Simulation summary

Formula	Case	Theory	Remark	Effective Hubbard correlation energy U of the defect at charge -3 [eV]
germanium vacancy (V_Ge) near the interface of SiO<sub>2</sub> with (001)-oriented Si<sub>0.5</sub>Ge<sub>0.5</sub> biaxially strained to match silicon	6.4 Å into the Si0.5Ge0.5 from interface 1, at a site bonded to 2 Ge + 2 Si	r²SCAN	one site in one model; a nearby site is lower; a lower state of another sort isn't counted; the defect moves or rebonds away from this site; the same calculation in HSE06 missed its lab check	0.19